Simulation summary

Crystal, Space group, Method, Formation energy from the elements [eV atom⁻¹]
Re₂Tm₅O₁₂, "C2/m, monoclinic", DFT (r2SCAN), -3.26
ZrPdAl, P-62c, DFT (r2SCAN), -0.80
Au₄Ag₄Pd, "I4/mmm, tetragonal", DFT (r2SCAN), -0.09
Sn₅CsCl₁₁, "C2/m, monoclinic", r²SCAN+rVV10, -1.31
Tc₂AgCsO₈, "C2/m, monoclinic", DFT (r2SCAN), -1.52
NiCo₂Si₂, "Pmma, orthorhombic", DFT (r2SCAN), -0.36
PtPdMgSc, "P4mm, tetragonal", DFT (r2SCAN), -0.99
KHPO₃F, "P2₁, monoclinic", DFT (r2SCAN), -2.28
Mg30MnCrO32, P4/mmm, r²SCAN+U, -2.96
Ag₅AtF₄, "C2/m, monoclinic", DFT (r2SCAN), -0.96
AgCu3S2, Ibam, DFT (r2SCAN), -0.13
Mg3In13, Amm2, DFT (r2SCAN), -0.04